r2SCAN+D3(BJ) gives orthorhombic indium sulfide bromide (Pmn21) a volume per atom of 29.4 Å³ per atom. r2SCAN gives hexagonal PdGaO2 (P63/mmc) a phonon-limited in-plane resistivity ρab at room temperature of 3.843 μΩ cm, a phonon-induced electrical resistivity in the c direction at room temperature of 77.23 μΩ cm, an electron-phonon coupling parameter of 0.079 and an electronic mean free path at room temperature of 45.35 nm.